First-principles data

dissociation of adsorbed HCOOH into adsorbed CHOH and O on Mo(321) with 2.4 preadsorbed Cp ligands per nm², 1.67 nm² cell
functional: harmonic transition-state theory on optB88-vdW//rev-vdW-DF2
remark: the same calculation in rev-vdW-DF2 missed its lab check on clean surfaces' barriers; the layer has a lower arrangement that the search missed; any barrier to entering the layer is left out
log10 of the probability of reaction per impinging gas molecule at 300 °C, provided the layer does not block it: 0.0

Cl2 adsorbed on fluorinated anatase TiO2(101), with 5.2 terminal F and 5.2 bridging F per nm², coverage 0.86 per nm², intact
functional: r²SCAN+rVV10
surface distortion energy: 0.01 eV
adsorbate distortion energy: 0.00 eV
ΔE_int of the deformed adsorbate and slab: -0.27 eV
non-local dispersion part of the adsorption energy: -0.17 eV
zero-point energy change upon adsorption (ΔZPE): 0.01 eV
ω_max of the adsorbate (harmonic): 552 cm-1

Cu_4/Si(100)-(2×1) with each dimer capped by one OH and one H, all OH groups lying along one side of the row
functional: r²SCAN+rVV10
remark: this method missed its lab check; reactions weren't searched for, so a lower one may exist
ΔE (surface-bond-breaking vs lowest-energy intact configuration): -1.17 eV

glassy Y2Si2O7, one Kr atom
functional: transition-state theory on PBE0-D3(BJ) on r²SCAN+rVV10 geometries
remark: not checked against measurements; a learned potential made the glass; uncertain by an order of magnitude or more; a real film may be far more permeable; in some cells a lower path may be missing, or counted from a lower form of the glass
log10 of the permeability coefficient in mol/(m·s·Pa) at infinite dilution and 25 °C, median over 5 simulation cells: -90.6
log10 of the permeability coefficient in mol/(m·s·Pa) at infinite dilution and 200 °C, median over 5 simulation cells: -62.4
log10 of the permeability coefficient in mol/(m·s·Pa) at infinite dilution and 400 °C, median over 5 simulation cells: -48.2
log10 of the permeability coefficient in mol/(m·s·Pa) at infinite dilution and 900 °C, median over 5 simulation cells: -33.7

clean hexagonal La2O3(0001), F atom (bonded to C; one of 5 alike) of intact adsorbed hexafluoroacetylacetone (enol), coverage 0.83 per nm²
functional: r²SCAN ΔSCF on r²SCAN+rVV10 geometries
remark: not checked against measurements; a little less sure, as it converged slowly
core-level F 1s binding-energy shift (relative to F bonded to C in gaseous Hhfac, a weighted mean over 6 such atoms): -1.78 eV
final-state (screening) part of the F 1s shift (relative to F bonded to C in gaseous Hhfac, a weighted mean over 6 such atoms): -1.13 eV

Sn replacing Ga near the interface of an amorphous Al2O3 layer on amorphous InGa3Zn2O8, 0.7 Å into the amorphous InGa3Zn2O8 from interface 1, at a site bonded to 4 O
functional: DFT-HSE06
remark: one site in one model
net spin magnetic moment in charge state -1: 0.00 μB
Sn–O bond length, the shortest bond of the Sn atom, in charge state -1: 2.107 angstrom
q_IAO(Sn), charge state -1: 1.06 e

a single N adatom on bare CoSi2(111), ending in a Si-Co-Si trilayer
functional: r²SCAN+rVV10
remark: this method missed its lab check on barriers
E_a for hopping along the fast-diffusion direction: 0.692 eV

C in Fd-3m, I on C's site, charge +2, 1 unpaired electron, no free-carrier scattering
functional: HSE06 (partly with r²SCAN force constants) + T-matrix and Boltzmann transport
remark: the same calculation in r2SCAN missed its lab check on dopants that give free carriers; leaves out scattering by the defect's spin or reorientation; from a small supercell, whose images affect the defect strongly
defect concentration for a 10% reduction in lattice thermal conductivity at room temperature: 6.3e+17 cm^-3
defect concentration for a 50% reduction in lattice thermal conductivity at room temperature: 9.3e+18 cm^-3

SiOCN glass (H atomic fraction 11%, model stoichiometry Si40O40N18C10H14), reaction Si-N + H2S → Si-SH + H-N of one molecule with one Si-N bond, at one 1.81 Å bond picked as typical, with the attacked Si bonded to 2 O and 2 N, and the leaving N to 3 Si at angles of 106° and 127° to the bond
functional: r²SCAN+rVV10
remark: the glass is a bond-switching model
ΔZPE of the pre-reaction complex (vs. free molecule + bare glass): 0.07 eV
ZPE of the transition state minus that of the free gas and the empty glass: 0.02 eV
zero-point vibrational energy correction to the reaction energy (isolated molecule and bare glass as reactants): 0.18 eV

In-Ga-Zn oxide (amorphous, 2:3:1 metal atomic ratio), O atom (of a hydroxyl; neighbours Zn at 1.99 Å (which has 5 O), In at 2.12 Å (5 O); H at 0.984 Å; 0.98 Å from the defect) at interstitial H (charge -1; as a hydroxyl; nearest metals Zn at 2.4 Å, Ga at 2.6 Å, In at 2.7 Å, In at 2.8 Å and Ga at 3.0 Å)
functional: LAK on r²SCAN geometries
remark: such values missed their lab check; a learned potential made the glass; it may ionize in a larger cell; metals trap two of the electrons, and in HSE06 such forms are almost never as stable as charge +1
¹⁷O QCC (C_Q): -5.31 MHz
quadrupolar asymmetry: 0.45

wurtzite GaN, Cd incorporated on the Ga sublattice next to a N vacancy defect, charge +1, spin 1/2, about Cs symmetry, nucleus: Ga with 4 N at 1.93 to 1.99 Å, 6.23 Å from the atom with the most spin, mean of 2 alike
functional: DD-PBE0 on HSE06 geometries
remark: this charge is never the stable one; rough, as it's sensitive to the k-mesh; the isotropic part lacks core polarization
⁶⁹Ga isotropic hyperfine coupling: 23.4 MHz
axial hyperfine coupling constant b of ⁶⁹Ga (with A∥ = a + 2b): 1.47 MHz

clean (111) surface of copper, C atom (bonded to 3 H and C; one of 2 alike) of intact adsorbed ZnEt2, coverage 0.67 per nm²
functional: RPBE ΔSCF on r²SCAN+rVV10 geometries
remark: not checked against measurements; at best metastable, as a reacted form is lower
C 1s CLS (reference: C bonded to 3 H and C in gas-phase Et2Zn, work function φ of the adsorbate-free surface added): -1.57 eV

aqueous-phase Si–F scission of Si(OH)3-F by the OH⁻ ion, 2 further explicit waters, etchant at 1 mol/L, associative path
functional: r²SCAN-D4/SMD//B3LYP-D4
remark: this method missed its lab check
free energy of activation ΔG_act (25 °C, max. rise from reactants or any prior minimum): 45.3 kJ/mol
log10 k (Eyring, per bond, k in s⁻¹, 25 °C, 1 M etchant): 4.9

In-Ga-Zn oxide (amorphous, 3:2:1 metal atomic ratio), O atom (bonded to 2 In and 1 Ga at 1.82 to 2.36 Å), defect-free, quenched sample 7
functional: r²SCAN with semicore states
remark: such values missed their lab check; a learned potential made the glass
¹⁷O QCC (C_Q): 5.94 MHz

Ni(111) with one atom added on the surface, reaction Ni(CO)4* → Ni(CO)4(g) at the added Ni atom (originally bonded to 3 Ni), 1.30 nm² cell
functional: rev-vdW-DF2//r²SCAN+rVV10
remark: not checked against measurements; a state may be metastable
E_des of the etch product: 2.60 eV

glassy Ta3N5, reaction Ta-N + NH3 → Ta-NH2 + H-N of one molecule with one Ta-N bond, at one 2.06 Å bond picked as typical, with the attacked Ta bonded to 5 N, and the leaving N to 4 Ta at angles of 100°, 112° and 134° to the bond, before the molecule comes
functional: r²SCAN+rVV10
remark: a learned potential made the glass
QTAIM charge of the attacked Ta center: 2.57 e
AIM charge on the departing nitrogen atom: -1.61 e

the reaction Si3H8* → SiH3SiHSiH3* + H* on Si-terminated tetragonal MoSi2(112) precovered with 2.4 (CH3)3CN per nm², 1.65 nm² cell
functional: r²SCAN+rVV10//rev-vdW-DF2
remark: the same calculation in rev-vdW-DF2 missed its lab check on clean surfaces' barriers; the barrier may be too low, as DFT didn't follow the whole path
activation barrier relative to the adsorbed reactant: 0.79 eV
transition-state energy relative to the gas-phase reactant: 0.40 eV

MoP in #187, chlorine trapped by the phosphorus vacancy, Cl next to 6 Mo and 2 P
functional: DFT-r2SCAN
remark: not checked against measurements
E_b of interstitial Cl to the vacancy (no ZPE, E_b > 0 for attraction): 6.57 eV
ZPE-corrected binding energy of interstitial chlorine to the vacancy (positive for attraction): 6.59 eV

HCOOH* → HCOO* + H* on acac-precovered Rh(111) (1.9 acac/nm²), 1.57 nm² cell, acac: acetylacetonate
functional: harmonic transition-state theory on rev-vdW-DF2
remark: this method missed its lab check on clean surfaces' barriers
log₁₀ of the forward rate constant k_f (s⁻¹) at 200 °C: 11.9
log₁₀ of the forward rate constant k_f (s⁻¹) at 300 °C: 12.1
log₁₀ of the forward rate constant k_f (s⁻¹) at 400 °C: 12.3
log₁₀(k_−1/s⁻¹), reverse step, per site with θ = 1 for each reacting adsorbate, T = 300 °C: 7.2

an extra Ca atom in borosilicate glass with four B to 15 Si, mean over cells' lowest sites
functional: PBEsol on r²SCAN geometries
remark: not checked against measurements; the glass is a bond-switching model
(2+/0) CTL above the VBM: 3.07 eV

La-substituted polar orthorhombic ZrO2 with La on 6.25% of cation sites and 1.56% of the O sites vacant to compensate it, (001) film at +2% biaxial strain, one quasi-random Zr30La2O63 cell, uniform polarization reversal with oxygen crossing the cation planes, through Pbcm
functional: DFT-PBEsol
remark: not checked against measurements
ΔE_sw (switching barrier): 135.9 meV per formula unit
energy of the switched state relative to the initial state, with the dopant sites unchanged: 5.6 meV per formula unit
half of the polarisation reversal 2P_s along the c-axis: 68.9 μC/cm²

Ru(0001), with a full layer of H in fcc hollows, Al atom (bonded to 3 N, and to Ru of the surface) of intact adsorbed Al(NMe2)3, coverage 0.99 per nm²
functional: r²SCAN ΔSCF on r²SCAN+rVV10 geometries
remark: its lab check passed, but had no case like this; its calibration, in a metal, may not carry over; a bond of the surface opens
BE(Al 2p3/2) relative to the Fermi edge with single-line experimental calibration: 72.81 eV

HF2⁻-mediated Si–O bond scission in the SiO2 model cluster Si(OSiH3)F2-OSiH3 in water, 1 further explicit water, etchant at 1 mol/L, associative path
functional: DLPNO-CCSD(T)/CBS//B3LYP-D4 plus ωB97M-V/SMD solvation
remark: this method missed its lab check; with so few waters the separated reactants lie too high, so the etchant seems too reactive
Gibbs free energy of the product complex relative to the separated reactants at 25 °C: -11.5 kJ/mol

Ni2Al3 in #164, Nb diffusion via vacancies, on Ni's site, paired with a vacancy of Ni
functional: RPBE on r²SCAN geometries
remark: not checked against measurements; may not be converged with the cell's size
binding energy of the solute–vacancy pair (positive values mean binding): 1.31 eV